Simulation summary

Calculations on a CaTa electrode on a-SiO2 with r²SCAN (remark: a learned potential made the glass; the effective work function missed its lab check) yield a unrelaxed work of separation of 2.450 J/m².

Calculations on Ba5ReN5 (space group C2/m) with r2SCAN+rVV10 yield a volume of 26 Å³/atom.